{"compound": "GaAlAs2", "space_group": "R-3m", "method": "PET-OMAD-S (machine-learned potential)", "V/N [Å³/atom]": 18}